Simulation summary

* MgLa2Ge2 (space group P4/mbm, no. 127), neutral Ge vacancy defect, 30-atom supercell, elemental reference states: r2SCAN+SOC (remark: doubtful: it includes the strain energy of another functional's geometry) defect formation energy 2.50 eV
* Sc2CuGa2 (space group P4/mbm, no. 127), neutral Cu vacancy defect, 30-atom supercell, elemental reference states: HSE06 (remark: doubtful: it includes the strain energy of another functional's geometry) defect formation energy 1.59 eV
* SrPtGa (space group P-6m2), neutral C interstitial, 24-atom cell, from the pure elements: PBEsol (remark: doubtful) defect formation energy 2.25 eV
* Pt5GaAs (space group P4/mmm, no. 123), neutral antisite Ga on the As sublattice, 28-atom supercell, elemental reference states: PBEsol defect formation energy -0.49 eV
* Ca2MnWN4 (space group Pmn21, no. 31), neutral antisite Ca on the Mn sublattice, 32-atom supercell, elemental reference states: SevenNet-l3i5 (machine-learned potential) defect formation energy -2.08 eV
* BaYB12 (space group P4/mmm), neutral B vacancy (site 1 of 3), 28-atom cell, from the pure elements: HSE06 (remark: doubtful: it includes the strain energy of another functional's geometry) defect formation energy 4.67 eV
* WRuO4 (space group Cmmm, no. 65), neutral antisite Ru on the W sublattice, 24-atom supercell, elemental reference states: r²SCAN defect formation energy 2.41 eV
* ErCuSi (space group P63/mmc, no. 194), neutral antisite Si on the Cu sublattice, 24-atom supercell, elemental reference states: HSE06 (remark: doubtful: it includes the strain energy of another functional's geometry) defect formation energy 1.05 eV
* Ga8As7Sb (space group P3m1, no. 156), neutral As self-interstitial, 48-atom supercell, elemental reference states: r²SCAN defect formation energy 3.00 eV
* Ga2AlSb3 (space group Pmm2), neutral Sb vacancy (site 1 of 4), 24-atom cell, from the pure elements: LDA (remark: doubtful: it includes the strain energy of another functional's geometry) defect formation energy 3.38 eV
* Ge7Si (space group Pm, no. 6), neutral Si vacancy defect, 32-atom cell, Si-rich growth conditions: optPBE-vdW (remark: doubtful: it includes the strain energy of another functional's geometry) defect formation energy 1.78 eV
* dicadmium stannate (space group Pbam, no. 55), neutral interstitial Al, 28-atom supercell, elemental reference states: vdW-DF3-opt2 (remark: doubtful: it includes the strain energy of another functional's geometry) defect formation energy 0.64 eV